Computed values

| compound | space group | functional | cell volume per atom [Å³ per atom] |
|---|---|---|---|
| V6AlGa | P-4m2 | SevenNet-0 (machine-learned potential) | 13.8 |
| Ta₃Ru₃Ga₂ | R3m, no. 160 | PET-MAD-S 1.6 (machine-learned potential) | 15.5 |
| Al₅NPSb₃ | Cm, no. 8 | PBEsol | 22.2 |
| YTi2Al4 | I4/mmm | SOGGA | 17.9 |